Simulation summary

NaGeCl₃ in R3c by vdW-DF2 → computed band gap 2.81 eV
SnAgGe in F-43m, in the SnPtGe lattice by SOGGA → lowest optical phonon at the zone centre (negative if imaginary) 135.8 cm⁻¹
Y2SiTe in C2/m by PBEsol → volume 26.1 Å³ per atom
La3Fe6Si2Ge in C2/m by PET-OMat-S (machine-learned potential) → volume 18.7 Å³ per atom
Hf₂Ti₂O in P4/mmm, in the Hf₂Zr₂O lattice by PBEsol+DMFT → largest lasting moment of a d shell in the paramagnet 0.209 μB, largest instantaneous moment of a d shell 1.629 μB, mass enhancement of the quasiparticles 1.176
Nb₂Pb in I4/mmm by PBEsol → lowest optical phonon at the zone centre (negative if imaginary) 136.9 cm⁻¹
Co₆Zn₃Si₂Ge in Cmmm by HSE12 → volume 10.9 Å³ per atom
Li₂CrOCl₅ in Cm by vdW-DF-cx → largest spin moment on one atom 0.971 μB
Al₂PN in P-4m2 by r2SCAN → density 2.775 g/cm³, mean distance to the nearest neighbour 2.063 Å, mean distance from P to its 4 nearest neighbours 2.286 Å, mean distance from N to its 4 nearest neighbours 1.988 Å
ScNbO₄ in Pnc2 by PBEsol → bulk modulus 165 GPa
ZrRuPtZn in Pmmm by SevenNet-l3i5 (machine-learned potential) → bulk modulus 191 GPa
Ca₂Ga₃ in Immm, in the Ca₂Al₃ lattice by r2SCAN → density of states within about 0.2 eV of the Fermi level 0.525 states/eV per atom, Drude plasma energy (mean over directions) 5.470 eV, resistivity times mean free path, ρλ (mean over directions) 13.46 10⁻¹⁶ Ω m²